{"compound": "tetragonal ordered Hf₀.₅Zr₀.₅ZnGa₂", "space_group": "I4/mmm", "system": "(110) biaxial strain, ε = +0.5%", "method": "PET-OMat-S (machine-learned potential)", "strain energy E_s [meV per atom]": 0.511, "mean biaxial stress (tension positive) [GPa]": 0.973}
{"compound": "Hg4Zn4SeSTe6", "space_group": "P1", "system": "+2.4% biaxial strain in the (001) plane", "method": "Stillinger-Weber (force field)", "strain energy E_s [meV per atom]": 8.373, "mean biaxial stress (tension positive) [GPa]": 1.891}
{"compound": "rhombohedral PbZrO₃ (lead zirconate)", "space_group": "R3̄c", "system": "+3% [11̄00]/[0001] shear strain", "method": "SevenNet-0+D3(BJ) (machine-learned potential)", "strain energy E_s [meV per atom]": 0.072, "shear stress component [GPa]": 1.010}
{"compound": "orthorhombic TiCl₂ (titanium dichloride)", "space_group": "Fmm2", "system": "(010) biaxial strain, ε = -0.5%", "method": "rVV10", "strain energy E_s [meV per atom]": 0.493, "mean biaxial stress (tension positive) [GPa]": -0.808}
{"compound": "LuSe2", "space_group": "Pmmn", "system": "+1.5% uniaxial strain along [100]", "method": "PBEsol", "remark": "doubtful: the k-mesh, or the interpolation on it, may be too coarse", "strain energy E_s [meV per atom]": 0.577}
{"compound": "NbMoIr6", "space_group": "P-6m2", "system": "+0.8% uniaxial strain along [1-100]", "method": "PET-MAD-S 1.6 (machine-learned potential)", "strain energy E_s [meV per atom]": 1.181, "uniaxial tensile stress (negative in compression) [GPa]": 3.361}
{"compound": "monoclinic Sr₂MnO₃", "space_group": "C2/c", "system": "(001) biaxial strain, ε = +1%", "method": "PET-OMat-S (machine-learned potential)", "remark": "not the ground state", "strain energy E_s [meV per atom]": 1.159, "mean biaxial stress (tension positive) [GPa]": 1.132}
{"compound": "monoclinic Si₅S₆", "space_group": "C2/m", "system": "uniaxial [100] strain of +1.6%, laterally clamped", "method": "PET-OMAD-S (machine-learned potential)", "strain energy E_s [meV per atom]": 1.385, "uniaxial tensile stress (negative in compression) [GPa]": 1.588}
{"compound": "scheelite-type zirconium germanate", "system": "+4.5% [100]/[001] shear strain", "method": "PBEsol", "strain energy E_s [meV per atom]": 4.951, "shear stress component [GPa]": 3.365}
{"compound": "Ga2Al4P3As3", "space_group": "Pm", "system": "-0.5% biaxial strain in the (001) plane", "method": "MACE-MPA-0+D3(BJ) (machine-learned potential)", "strain energy E_s [meV per atom]": 0.603, "mean biaxial stress (tension positive) [GPa]": -0.907}
{"compound": "RuGa2", "space_group": "Fddd", "system": "+1% biaxial strain in the (001) plane, other dimensions held", "method": "SevenNet-l3i5 (machine-learned potential)", "strain energy E_s [meV per atom]": 3.319, "mean biaxial stress (tension positive) [GPa]": 3.603}
{"compound": "NaSrSb", "space_group": "P63/mmc", "system": "+0.5% uniaxial strain along [1-100]", "method": "SCAN+rVV10", "strain energy E_s [meV per atom]": 0.039, "uniaxial tensile stress (negative in compression) [GPa]": 0.102}